First-principles data

P-type transport in BiNbO₄ (space group Cmc2₁) was studied in HSE06 with spin–orbit coupling, where its thermopower at 300 K for a doping level of 1e+18 cm⁻³ equals 695 uV/K, its thermopower at 300 K for a doping level of 1e+19 cm⁻³ equals 498 uV/K, its thermopower at 300 K for a doping level of 1e+20 cm⁻³ equals 304 uV/K and its thermopower at 300 K for a doping level of 1e+21 cm⁻³ equals 151 uV/K.
Within r²SCAN with spin–orbit coupling, electron transport in Pb₂B₂O₅ (space group P1) is found to have a thermopower at 300 K for a doping level of 1e+18 cm⁻³ of -549 uV/K, a thermopower at 300 K for a doping level of 1e+19 cm⁻³ of -352 uV/K, a thermopower at 300 K for a doping level of 1e+20 cm⁻³ of -168 uV/K and a thermopower at 300 K for a doping level of 1e+21 cm⁻³ of -46 uV/K.
P-type transport in Ba₂Si₃O₈ (space group P2₁) was studied in HSE06 with spin–orbit coupling (remark: The holes are so heavy that they may hop rather than move in bands, which the calculation assumes), where its thermopower at 300 K for a doping level of 1e+18 cm⁻³ equals 711 uV/K, its thermopower at 300 K for a doping level of 1e+19 cm⁻³ equals 512 uV/K, its thermopower at 300 K for a doping level of 1e+20 cm⁻³ equals 315 uV/K and its thermopower at 300 K for a doping level of 1e+21 cm⁻³ equals 123 uV/K.
Electron transport in CdZnS₂ (space group Pna2₁) was studied in HSE06 with spin–orbit coupling, where its thermopower at 300 K for a doping level of 1e+18 cm⁻³ equals -282 uV/K, its thermopower at 300 K for a doping level of 1e+19 cm⁻³ equals -112 uV/K and its thermopower at 300 K for a doping level of 1e+20 cm⁻³ equals -29 uV/K.
Within r²SCAN with spin–orbit coupling, electron transport in Ag₂Sc₂TiS₆ (space group P-31m) (remark: The undoped crystal's own electrons and holes change the coefficient by 10 μV/K or more up to 10¹⁸ per cm³ at 600 K and up to 10¹⁹ at 900 K, and the second set's often at heavier doping and lower temperature too. Those values, of which some even have their sign reversed, hang on the gap, and on giving electrons and holes the same relaxation time. r2SCAN usually makes a gap too narrow. HSE06 gives these bands a gap of 1.23 eV) is found to have a thermopower at 300 K for a doping level of 1e+18 cm⁻³ of -566 uV/K, a thermopower at 300 K for a doping level of 1e+19 cm⁻³ of -369 uV/K, a thermopower at 300 K for a doping level of 1e+20 cm⁻³ of -185 uV/K and a thermopower at 300 K for a doping level of 1e+21 cm⁻³ of -58 uV/K.
Electron transport in BaSc₂S₄ (space group Pnma) was studied in r²SCAN with spin–orbit coupling, where its thermopower at 300 K for a doping level of 1e+18 cm⁻³ equals -450 uV/K, its thermopower at 300 K for a doping level of 1e+19 cm⁻³ equals -256 uV/K, its thermopower at 300 K for a doping level of 1e+20 cm⁻³ equals -95 uV/K and its thermopower at 300 K for a doping level of 1e+21 cm⁻³ equals -21 uV/K.
Within HSE06 with spin–orbit coupling, holes in MgHfNi2Bi2 (space group I-42d) is found to have a thermopower at 300 K for a doping level of 1e+18 cm⁻³ of 330 uV/K, a thermopower at 300 K for a doping level of 1e+19 cm⁻³ of 159 uV/K and a thermopower at 300 K for a doping level of 1e+20 cm⁻³ of 55 uV/K.
Within r²SCAN with spin–orbit coupling, electron transport in La₄N₂Te₂Se (space group C2/m) (remark: The undoped crystal's own electrons and holes change the coefficient by 10 μV/K or more up to 10¹⁸ per cm³ at 900 K, and the second set's often at heavier doping and lower temperature too. Those values hang on the gap, and on giving electrons and holes the same relaxation time. r2SCAN usually makes a gap too narrow. HSE06 gives these bands a gap of 1.21 eV) is found to have a thermopower at 300 K for a doping level of 1e+18 cm⁻³ of -573 uV/K, a thermopower at 300 K for a doping level of 1e+19 cm⁻³ of -375 uV/K, a thermopower at 300 K for a doping level of 1e+20 cm⁻³ of -184 uV/K and a thermopower at 300 K for a doping level of 1e+21 cm⁻³ of -35 uV/K.